crystal	case	functional	remark	result
silanol-terminated SiO2(101) in the α-cristobalite structure, αOH = 4.9 OH/nm² (single silanols only)	reaction O-Sb(OEt)2* + H2S → O-Sb(OEt)(SH)* + EtOH (co-reactant's ligand exchange; following O-H* + Sb(OEt)3 → O-Sb(OEt)2* + EtOH; the grafted Sb is bonded to one O of the surface), in-plane supercell area 1.63 nm²	ωB97M-V//r2SCAN+rVV10	r2SCAN+rVV10 missed its lab check on barriers	surface reaction barrier from the adsorbed reactant, E_act 0.54 eV; transition-state energy relative to the separated reactants 0.13 eV; barrier for the back reaction of the adsorbed products 0.07 eV; overall energy barrier including desorption (largest rise from any state to a later one) 0.54 eV
(2×1) Ge(100) with one hydrogen atom chemisorbed on each atom of the surface dimers	etch step (*Ge)2(*GeH)Ge(NH2) + HCl(g) → (*Ge)2GeCl(NH2) + *GeH2 (HCl breaking the Ge-Ge dimer bond), A_cell = 1.28 nm²	RPBE//r2SCAN+rVV10	r2SCAN+rVV10 missed its lab check on barriers; a higher saddle may lie on the way; a proton is already shared or passed in the adsorbed state	E(TS) − E(adsorbed reactants) 1.61 eV